Computed values

Crystal	Case	Functional	Remark	⟨d⟩ of the stretching bonds [angstrom]
SiO2(101) (α-cristobalite, 4.9 single silanols/nm²)	band of the N-N stretch of NH2 bonded to N and Ru (mixed with the wag of NH2 bonded to N and Ru; one mode per cell) at the reacting site after the step O-Ru(EtCp)* + N2H4 → O-Ru(NHNH2)* + EtCpH (earlier: Ru(EtCp)(dmpd) binds at O-H and loses dmpd as Hdmpd; dmpd = 2,4-dimethylpentadienyl), computational cell 1.6 nm² in area	DFT-PBEsol	the product may have lower forms	1.421